Within ωB97M-V//r2SCAN+rVV10, the reaction O-H* + HfCp2Cl2 → O-Hf(C5H5)2Cl* + HCl (first ligand exchange) on α-cristobalite SiO2(101) terminated by 4.9 non-geminal single silanol groups per nm² (1.63 nm² cell) (remark: r2SCAN+rVV10 missed its lab check on barriers) is found to have an E_a,fwd, largest local-minimum-to-saddle rise of 0.52 eV and a backward barrier, largest climb from a minimum to a saddle of 0.38 eV.